First-principles data

Within r2SCAN+rVV10, Ga3Te2Se (Cmcm) is found to have a density of 5.27 g/cm3, an energy above the convex hull of competing phases of 9 meV atom⁻¹ and an energy of cohesion of 3.29 eV/atom.